DFT results

| compound | symmetry | functional | elastic modulus C13 [GPa] | elastic modulus C33 [GPa] | elastic modulus C44 [GPa] | Hill-averaged Poisson ratio | longitudinal wave velocity of the polycrystalline aggregate [km/s] | aggregate shear-wave velocity VS [km/s] |
|---|---|---|---|---|---|---|---|---|
| tetragonal Mg1 N4 Si1 Y2 | I-42m | r2SCAN | 118.4 | 129.1 | 47.44 | 0.372 | 6.508 | 2.936 |
| hexagonal Bi1 Cu1 Sr1 | P-6m2 | r2SCAN | 15.36 | 76.32 | 20.77 | 0.247 | 3.450 | 2.000 |
| SrAu2 | P6/mmm | vdW-DF | 32.61 | 51.16 | 18.98 | 0.365 | 2.706 | 1.248 |
| rhombohedral Cu1 La1 Pd1 Zn1 | R3m | PBEsol | 55.74 | 115.2 | 24.48 | 0.334 | 3.941 | 1.969 |